| Formula | Space group | System | expt. | Theory | Remark | Specific surface energy [J m-2] |
|---|---|---|---|---|---|---|
| KICl2 (potassium iododichloride) | P6_3/mmc, hexagonal | (11-20) face, film thickness 10.0 Å | - | r2SCAN meta-GGA | - | 0.1 |
| Al1 In1 Sc1 Y1(1 1 0) | F-43m, cubic | film thickness 7.5 Å | - | DFT (PBEsol) | - | 1.2 |
| Ge1 Te2 Y3(10-10) | P-3m1, trigonal | film thickness 11.0 Å | - | DFT (PBEsol) | - | 1.2 |
| V3Mo2 | R-3m | (11-20) surface, 6.3 Å film | - | r2SCAN meta-GGA | - | 3.0 |
| InGa4PAs4 | R3m | (11-20) surface, 6.0 Å film | - | DFT (PBEsol) | - | 0.7 |
| Pd2 Sn2 Y1(1 0 0) | P4/nmm, tetragonal | film thickness 8.8 Å | - | SG4 | - | 1.1 |
| Fe (elemental iron) | Fm-3m, cubic | (1 1 1) face, film thickness 11.8 Å | Fe (α (bcc), Im-3m): mean surface energy = 2.2 J/m² | DFT-LDA | doubtful: it includes the strain energy of another functional's geometry | 3.5 |
| Al1 As1 In1 Sb1(1 0 0) | Pmmn, orthorhombic | film thickness 17.5 Å | - | GAM | doubtful: it includes the strain energy of another functional's geometry | 0.2 |
| Mo5 W4 Zr1(1 0 1) | P4/mmm, tetragonal | film thickness 9.3 Å | - | r2SCAN meta-GGA | - | 3.5 |
| BaZnOS | Pca21 | (110) surface, 10.2 Å film | - | WC | doubtful: it includes the strain energy of another functional's geometry | 0.6 |
| AlB2-type hafnium diboride(11-20) | P6/mmm, hexagonal | film thickness 10.9 Å | - | MACE-MPA-0 (machine-learned potential) | - | 3.0 |
| Cu2 O5 Y2(1 0 0) | C2/m, monoclinic | film thickness 22.9 Å | - | r2SCAN+D3(BJ) | - | 1.0 |
| Na1 O3 Os1(1 0 0) | Pnma, orthorhombic | film thickness 10.7 Å | - | r2SCAN meta-GGA | - | 1.2 |
| Sr2PtH6 | Cmce | (110) surface, 5.1 Å film | - | optB88-vdW | doubtful: it includes the strain energy of another functional's geometry | 0.8 |
| Ga2 Pd2 Sc1 Y1(11-20) | P-3m1, trigonal | film thickness 6.6 Å | - | WC | doubtful: it includes the strain energy of another functional's geometry | 1.7 |
| As4 Hg1 In4 Se1(11-20) | R3m, rhombohedral | film thickness 6.5 Å | - | r2SCAN meta-GGA | - | 0.5 |